Task: estimate the HSE06 result for a Rh₃ScY₂(010) slab (space group Cmmm, No. 65) (slab thickness = 14.1 Å) (remark: doubtful: it includes the strain energy of another functional's geometry).
Answer: E_surf 1.26 J m⁻²

Task: estimate the PBEsol result for the (110) surface of Ti3Ru (space group Fm-3m) (8.8 Å film).
Answer: density of electronic states g(E) within roughly 0.2 eV on either side of the Fermi level 1.576 states/eV per atom, spin polarisation in the vicinity of the Fermi level -0.54 % and max. atomic spin moment ms 0.721 μB